Calculated properties

MoMnAs (P4/nmm), -3% uniaxial strain along [100]; PET-OMat-S (machine-learned potential); average volume per atom 15 A^3/atom
Zr$_{2}$Sn (Pnma); DFT (LDA); average volume per atom 21 A^3/atom
ordered Mg$_{0.5}$Zn$_{0.5}$Se$_{0.5}$Te$_{0.5}$ (R3m); AM05; average volume per atom 28 A^3/atom
CaSiH6 (R-3); PET-MAD-S 1.6 (machine-learned potential); average volume per atom 10 A^3/atom